| Formula | Case | Method | Remark | Result |
|---|---|---|---|---|
| clean W(110) | ordered monolayer of the thiol C7H8S (R-SH → RS* + ½ H2, R = benzyl), grafting density 4.04 molecules/nm², 2 per simulation cell | optB88-vdW on rev-vdW-DF2 geometries | not checked against measurements; noisy by about 0.05 eV | work function of the bare surface 5.07 eV |
| β-Ga2O3(010) prehydroxylated to 5.8 terminal and 5.8 bridging OH per nm² and then covered with 4.4 adsorbed HCl per nm² | periodic surface cell, 1.37 nm² in area | r2SCAN+rVV10 | - | mean net atomic charge (Bader) before modification, surface Ga that gains 1 added Cl neighbours 2.00 e; Q_Bader (mean, after modification) of surface Ga bonded to 1 added Cl 2.01 e; average initial length of the Ga–O back bonds left unbroken by the modification, for surface Ga atoms that bond to 1 added Cl 1.939 Å; d_bb(Ga–O), mean over intact back bonds, after modification, surface Ga bonded to 1 added Cl 1.953 Å |
| AlAs | iron substitutional on aluminum, defect charge -1, spin moment 4 μ_B, concentration 1·10²⁰ cm⁻³, neglecting scattering by free electrons and holes | HSE06 (partly with r2SCAN force constants) + T-matrix and Boltzmann transport | the same calculation in r2SCAN missed its lab check on dopants that give free carriers; the defect's scattering is probably a little low; leaves out scattering by the defect's spin or reorientation | lattice thermal conductivity κ_L at 300 K including only the force-constant perturbation of the defect 56.3 W m-1 K-1 |
| the gas-phase dissociative electron attachment e⁻ + MoMe(CO)2 → MoMe(CO)⁻ + CO | - | PBE0-D3(BJ)//ωB97X-D3(BJ) | not checked against measurements; a ground state's spin is unsure | thermochemical threshold E_th(0 K) 0.92 eV |